First-principles data

Compound, Symmetry, Theory, Result, expt.
cubic magnesium chromate (MgCrO4), "F-43m, #216", DFT (PBE), enthalpy of formation -2.1 eV atom⁻¹, MgCrO4 (phase not stated): formation enthalpy = -321.1 kcal/mol (298 K)
trigonal VBrCl, "P3m1, #156", DFT (PBEsol), energy width W of the d bands nearest the Fermi level 1.25 eV; magnitude of the largest tight-binding hopping matrix element of the frontier d bands 0.222 eV; dimension of the network formed by the dominant hoppings tij 2; energy spread of the frontier d-orbital levels 0.08 eV, -
monoclinic Ag2VO4, "C2/m, #12", r2SCAN meta-GGA, enthalpy of formation -1.4 eV atom⁻¹, -
Mn5FeIr2Ge, Pmn21, r2SCAN meta-GGA, calculated electronic band gap 0.0 eV, -